Task: estimate the HSE06 on r2SCAN geometries result for an O atom (bonded to 2 In and 2 Zn; 3.38 Å from the defect) at an O vacancy holding one H (charge -1; as H on metal; the missing O was bonded to 2 In and 1 Zn; nearest metals Ga at 1.1 Å, Zn at 1.8 Å, Zn at 2.0 Å, In at 3.3 Å and Zn at 3.4 Å) in amorphous In-Ga-Zn-O (In:Ga:Zn = 3:1:1) (remark: such values missed their lab check; a learned potential made the glass; it may ionize in a larger cell; metals trap two of the electrons, and in HSE06 such forms are almost never as stable as charge +1).
Answer: ¹⁷O quadrupolar coupling constant C_Q 2.73 MHz

Q: What does DFT (LDA) give for orthorhombic Pca2₁ HfO2 with Ce on 12.5% of cation sites, the dopants ordered in consecutive neighbouring cation planes perpendicular to the polar phase's b axis (σ = 0, Hf28Ce4O64 supercell) (remark: not checked against measurements)?
A: The mean optical dielectric constant is 5.51.